Crystal  System  Functional  Remark  ⁷¹Ga NMR quadrupolar coupling parameter C_Q [MHz]
amorphous InGaZnO₄ quenched at 270 K/ps  Ga atom (bonded to 4 O at 1.84 to 1.92 Å), melt-quench model no. 5, without defects  HSE06 on r2SCAN geometries  such values missed their lab check; a learned potential made the glass  24.4